Computed values

compound	space group	method	result
Pd3Ag2Sb2	R-3m	r2SCAN meta-GGA	unscreened Drude plasma energy 5.32 eV; minimum unscreened plasma energy over polarizations 2.55 eV; energy of the lowest plasmon mode 12.46 eV; −ε′/ε″ (633 nm) 0.31; fraction of incident sunlight absorbed by an opaque specimen 40 %; daylight transmittance of a 10 nm film 30 %
Sc2SiSe	P4/mmm	r2SCAN meta-GGA	unscreened Drude plasma energy 2.97 eV; minimum unscreened plasma energy over polarizations 2.88 eV; energy of the lowest plasmon mode 17.41 eV; fraction of incident sunlight absorbed by an opaque specimen 55 %; daylight transmittance of a 10 nm film 35 %; spectral extent of optical hyperbolicity 0.00 eV